First-principles data

Formula & Symmetry & System & Method & Remark & Result \\
\hline
O3 Y2 & - & (001) surface slab, about 13 Å thick, with Lu for the outermost Y & DFT (PBEsol) & - & CBM depth below vacuum 1.8 eV \\
tetragonal In2 La1 Pd9 & P4/mmm & cadmium substitutional on indium, 1 in 4 & r²SCAN+D3(BJ)+SOC & doubtful: it includes the strain energy of another functional's geometry & substitution energy 0.9 eV \\
L12 Pt3Sn & Pm-3m & Pd substituting for Sn, 1 in 8 & DFT (PBEsol) & - & substitution energy 1.9 eV \\
monoclinic Ga1 In1 Se3 & C2/m & 2D sheet, 1 layer & PET-OMat-S+D3(BJ) (machine-learned potential) & - & formation energy -0.4 eV/atom \\
trigonal Co1 Ge1 Mn1 & P31m & neutral cobalt vacancy, 27-atom cell, from the pure elements & DFT (PBEsol) & - & formation energy E_f 0.8 eV \\
Ga3Al2BAs6 & P1 & Cd substituting for Al (site 1 of 2), 1 in 4 & DFT (PBEsol) & - & substitution energy 1.4 eV \\
tetragonal B2 Mg1 S4 & I4/m & (1 0 1) surface plane, 12.3 Å film & PBEsol+D3(BJ) & doubtful: it includes the strain energy of another functional's geometry & E_surf 0.6 J/m^2 \\
rhombohedral Al1 As1 Ga1 Sb1 & R3m & - & HSE06 hybrid DFT & doubtful: it includes the strain energy of another functional's geometry & formation energy -0.4 eV/atom \\
orthorhombic Ni1 Ru4 & Immm & (0 0 1) surface plane, 19.6 Å film & HISS & - & work function φ 4.4 eV \\
tetragonal C2 Hf1 Ta1 & P4/nmm & (1 0 0) surface plane, 9.6 Å film & HSE06 hybrid DFT & - & near-Fermi-level density of states (DOS, window half-width ≈ 0.2 eV) 0.294 states/eV per atom \\
monoclinic In3 P1 Sb2 & Cm & (0 1 0) surface plane, 20.1 Å film & optPBE-vdW & - & CBM depth below vacuum 4.5 eV \\
cubic Al1 Ir1 Mn2 & F-43m & (1 1 0) surface plane, 8.3 Å film & r2SCAN meta-GGA & - & near-Fermi-level density of states (DOS, window half-width ≈ 0.2 eV) 0.412 states/eV per atom; spin polarization near the Fermi level 4.04 %; maximum local spin moment 4.191 μB \\
tetragonal C2 Mg1 & P42/mnm & tin substitutional on magnesium, 1 in 8 & DFT-LDA & doubtful: it includes the strain energy of another functional's geometry & substitution energy 4.1 eV \\
tetragonal Au1 Cu1 Ga2 La1 & P4/nmm & - & DFT (PBEsol) & - & volume 19 Å3/atom \\
orthorhombic As1 B8 N3 P4 & Pmm2 & neutral antisite boron on the arsenic sublattice, 64-atom cell, from the pure elements & HSE06 hybrid DFT & doubtful: it includes the strain energy of another functional's geometry & formation energy E_f 0.6 eV \\
tetragonal Al2 Ca1 Pt1 Zn1 & I4mm & neutral platinum vacancy, 25-atom cell, from the pure elements & MACE-MPA-0 (machine-learned potential) & - & formation energy E_f 2.8 eV \\
PuRu & Pm-3m & - & WC & doubtful & near-Fermi-level density of states (DOS, window half-width ≈ 0.2 eV) 2.450 states/eV per atom; average v_F 1.682 10⁵ m/s; spin polarization near the Fermi level 78.50 %; maximum local spin moment 4.365 μB \\
orthorhombic Ge1 Hf2 O8 Ti1 & Pmmm & - & MS-B86bl & - & calculated width of the largest electronic gap close to E_F 2.120 eV; calculated gap between the highest occupied and lowest unoccupied levels 2.120 eV \\
S3 Te1 W2 & - & 2D sheet & HSE06 hybrid DFT & - & a-axis lattice constant 3.247 angstrom; unit-cell edge length b 5.585 angstrom; vertical height h between the lowest and highest atoms 3.481 angstrom \\
Al5PSb4 & I-4 & neutral P vacancy, 40-atom cell, from the pure elements & r2SCAN meta-GGA & doubtful: the cell's symmetry or starting geometry may have kept it from a lower structure & formation energy E_f 4.4 eV \\
tetragonal H4 N2 Sr1 & I41/amd & (0 0 1) surface plane, 8.2 Å film & DFT (PBEsol) & - & valence band maximum below the vacuum level 3.9 eV \\
D019 MoIr3 & - & calcium substitutional on iridium, 1 in 18 & r²SCAN+SOC & - & near-Fermi-level density of states (DOS, window half-width ≈ 0.4 eV) 0.667 states/eV per atom \\
tetragonal La3 N6 W2 & I4/mmm & neutral lanthanum interstitial, 33-atom cell & HISS & - & near-Fermi-level density of states (DOS, window half-width ≈ 0.4 eV) 0.248 states/eV per atom \\
monoclinic Hf2 S6 Se1 Te1 Zr2 & Cm & - & DFT-LDA & doubtful: it includes the strain energy of another functional's geometry & formation energy -1.7 eV/atom \\
orthorhombic Ir3 Nb4 Rh1 & Pmmm & neutral interstitial boron, 32-atom cell & DFT (PBEsol) & - & near-Fermi-level density of states (DOS, window half-width ≈ 0.4 eV) 0.733 states/eV per atom \\
monoclinic Te3 Ti1 Zr1 & P21/m & (0 1 0) surface plane, 7.6 Å film & r2SCAN meta-GGA & doubtful: the gap is so narrow that the bands may be crossed or inverted & calculated direct band gap 0.273 eV \\
AgZn2Ga & P4/mmm & (110) surface, 4.8 Å film & r2SCAN meta-GGA & - & mean nearest-neighbour (NN) spacing 2.704 angstrom; separation of the film's two opposite outermost atomic planes 2.681 angstrom; minimum nearest-neighbour distance 2.687 angstrom \\
monoclinic Ag2 Ge1 Te3 & Cm & neutral silver interstitial, 30-atom cell, from the pure elements & HSE06 hybrid DFT & doubtful: it includes the strain energy of another functional's geometry & formation energy E_f 0.4 eV \\
monoclinic Ca2 Cr1 O6 Ta1 & C2/m & neutral antisite chromium on the calcium sublattice, 40-atom cell & r2SCAN meta-GGA & not the ground state & net spin magnetization integrated over the cell 16 μB; maximum local spin moment 3.289 μB \\
tetragonal Ag1 Cu4 Hf4 Pd3 & I4mm & - & HSE06 hybrid DFT & - & formation energy -0.5 eV/atom \\
orthorhombic Cu1 Ge1 Ti1 & Pnma & (0 1 0) surface plane, 9.5 Å film & r2SCAN meta-GGA & - & mean nearest-neighbour (NN) spacing 2.456 angstrom; separation of the film's two opposite outermost atomic planes 7.963 angstrom; minimum nearest-neighbour distance 2.338 angstrom \\
rhombohedral Cu5 Ni1 Pt2 & R3m & (11-20) surface plane, 5.3 Å film & r2SCAN meta-GGA & - & near-Fermi-level density of states (DOS, window half-width ≈ 0.2 eV) 0.488 states/eV per atom; spin polarization near the Fermi level -25.33 %; maximum local spin moment 1.132 μB \\